DFT results

ωB97M-V//ωB97X-D3(BJ) run on CHClI⁻ + Cl dissociation channel of electron attachment to an isolated CHCl2I molecule (remark: not checked against measurements) finished: thermochemical threshold energy at 0 K = 1.50 eV